Simulation summary

## YCu8Ga4 [I4/mmm]
r2SCAN meta-GGA results
plasma frequency: 4.88 eV
rms Fermi velocity: 6.51 ×10⁵ m/s
resistivity times mean free path: 14.2 ×10⁻¹⁶ Ω m²
lowest plasma frequency: 4.65 eV
highest plasma frequency: 5.31 eV
resistivity times mean free path along best axis: 12.3 ×10⁻¹⁶ Ω m²

## Ti4ZnInO2 [P-6m2, No. 187]
r2SCAN meta-GGA results
electrons per atom (filled shells, In 5p): 2.3
band centre from the Fermi level (filled shells, In 5p): -3.66 eV
electrons per atom (filled shells, O 2p): 4.9
band centre from the Fermi level (filled shells, O 2p): -8.06 eV

## Sr2Pd4Ge3P [P-4m2, No. 115]
r2SCAN meta-GGA results
mean Bader charge (Sr): 1.42 e
mean Bader charge (Pd): -0.59 e
mean Bader charge (Ge): 0.01 e
mean Bader charge (P): -0.52 e

## Ni3Bi2 [Ibam]
HSE06 hybrid DFT results
calculated band gap: 0.00 eV

## Rh2VTe6 [C2/m, No. 12]
r2SCAN+rVV10 results
states at the Fermi level per eV per atom of its element (Rh 4d): 0.27
states at the Fermi level per eV per atom of its element (V 3d): 0.93
states at the Fermi level per eV per atom of its element (Te 5s): 0.007
states at the Fermi level per eV per atom of its element (Te 5p): 0.31

## WMoSe2S2 [P-6m2]
r2SCAN+rVV10 shifted to the HSE06 gap results
refractive index at long wavelengths: 3.48
electronic permittivity: 12.1
refractive index at 589 nm: 4.52
birefringence at long wavelengths: 0.741
birefringence at 589 nm: 1.830
onset of direct absorption at 1 per μm: 2.01 eV

## Cs2NpO4 [I4/mmm, No. 139]
r2SCAN meta-GGA results
calculated least direct gap: 1.66 eV
calculated band gap with spin-orbit coupling: 1.13 eV

## MnFe [P-3m1]
r2SCAN meta-GGA results
reflectance (450 nm): 54 %
reflectance (550 nm): 56 %
reflectance (633 nm): 58 %
reflectance (650 nm): 58 %

## C7H4BrNO3 [P21/c, No. 14]
r2SCAN+rVV10 results
electrons per atom (filled shells, N 2p): 1.8
band centre from the valence band top (filled shells, N 2p): -7.73 eV
electrons per atom (filled shells, Br 4p): 4.9
band centre from the valence band top (filled shells, Br 4p): -1.97 eV

## Hf2TiTaN [P4/mmm, No. 123]
r2SCAN meta-GGA results
mean Bader basin volume (Hf): 15.7 Å³
mean Bader basin volume (Ti): 11.7 Å³
mean Bader basin volume (Ta): 27.7 Å³
mean Bader basin volume (N): 11.4 Å³

## Ca2Rh3Ir2B4 [Fmmm, No. 69]
r2SCAN meta-GGA results
states at the Fermi level: 0.36 per eV per atom

## Ga(IO3)3 [P63, No. 173]
r2SCAN meta-GGA results
electrons per atom (filled shells, O 2p): 4.9
band centre from the valence band top (filled shells, O 2p): -2.14 eV

## RbNa2AgF8 [P-1, No. 2]
r2SCAN meta-GGA results
hole mass (at 2° from [110]): 42 m_e

## TlSrUBr6 [P-31c, No. 163]
r2SCAN+U results
distance to the next valence band of its spin: 0.00 eV
distance to the valence top of the other spin: 1.85 eV

## (C10H6)(C8H4N2) [P-1, No. 2]
r2SCAN+rVV10 results
bulk modulus: 13 GPa

## Tb(SeO3)Cl [Pnma]
r2SCAN shifted to the HSE06 gap results
refractive index at long wavelengths: 1.79
electronic permittivity: 3.19
refractive index at 589 nm: 1.81
birefringence at long wavelengths: 0.094
birefringence at 589 nm: 0.102
Abbe number: 41

## SrMg4Au [Pmma, No. 51]
r2SCAN meta-GGA results
elastic constant (C44): 31.4 GPa
elastic constant (C55): 20.2 GPa
elastic constant (C66): 39.6 GPa

## La4SiSeS2 [P2/m, No. 10]
r2SCAN+rVV10 results
interband ε2 (0.5 eV): 12
interband ε2 (0.75 eV): 5.5
interband ε2 (1 eV): 3.5
interband ε2 (1.25 eV): 3.8
interband ε2 (1.5 eV): 5.9
interband ε2 (2 eV): 6.1

## YMn8Fe4 [Cm, No. 8]
r2SCAN meta-GGA results
mean Bader charge (Y): 1.65 e
mean Bader charge (Mn): 0.06 e
mean Bader charge (Fe): -0.54 e

## Pd8ZnSe2 [Cm, No. 8]
r2SCAN meta-GGA results
electrons per atom (filled shells, Pd 4d): 9.3
band centre from the Fermi level (filled shells, Pd 4d): -2.66 eV
electrons per atom (filled shells, Zn 3d): 10
band centre from the Fermi level (filled shells, Zn 3d): -6.89 eV
electrons per atom (filled shells, Se 4p): 4.2
band centre from the Fermi level (filled shells, Se 4p): -5.65 eV

## Ca8In2Bi [C2/m, No. 12]
r2SCAN meta-GGA results
site moments (In): -0.03 μB

## RbKPdSe2 [Imm2, No. 44]
r2SCAN+rVV10 results
calculated least direct gap: 1.59 eV

## NaNiGaF6 [P42nm]
HSE06 hybrid DFT results
calculated least direct gap: 6.46 eV

## CuMnCr4S8 [F-43m, No. 216]
r2SCAN meta-GGA results
unscreened plasma energy of free electrons: 1.54 eV
lowest plasmon: 20.81 eV
sunlight absorbed by an opaque piece: 70 %
daylight through a 10 nm film: 46 %
mean interband ε2 from 800 to 2500 nm: 3.2

## C8H18Cl3FeN2O6 [C2, No. 5]
r2SCAN+U+rVV10 shifted to the HSE06 gap results
refractive index at 589 nm (at 31° from c): 1.62
refractive index at 589 nm (at 50° from a): 1.73
refractive index at 589 nm (along b): 1.78

## Hf3Ru4Sn [Pmmm, No. 47]
HSE06 hybrid DFT results
calculated band gap: 0.00 eV

## CuFeV2O7 [C2]
r2SCAN+U results
formation energy: -1.95 eV per atom

## BaMnS2 [P4/nmm, No. 129]
r2SCAN+rVV10 results
hole mass (in the ab plane): 0.49 m_e
hole mass (along c): 38 m_e

## ScHf2Pd2 [P4/mbm]
r2SCAN meta-GGA results
states at the Fermi level: 0.83 per eV per atom

## Ti3VRu4 [Pmmm]
r2SCAN meta-GGA results
log moment slope with log volume: 3.51
hydrostatic bulk modulus: 233 GPa

## CaY3In2 [Pmma, No. 51]
r2SCAN meta-GGA results
shear modulus: 33.6 GPa
Young's modulus: 82.6 GPa
Poisson ratio: 0.23
density: 5.16 g/cm³
hydrostatic bulk modulus: 50.7 GPa
universal anisotropy index: 0.19

## Nb2CuZn [P4/mmm, No. 123]
r2SCAN meta-GGA results
interband ε2 (0.5 eV): 55
interband ε2 (0.75 eV): 36
interband ε2 (1 eV): 28
interband ε2 (1.25 eV): 20
interband ε2 (1.5 eV): 17
interband ε2 (2 eV): 18